Compound  Symmetry  Case  Functional  net magnetization [μB per atom]
TaVSSe3  P3m1  fixed TaSnSSe3 cell  DFT-LDA  0.18